First-principles data

DFT (LDA) predicts that a (112̄0)-oriented ZnCuSe₂ surface (R3m) (7.8 Å film) has a theoretical VBM–CBM gap of 0.0 eV.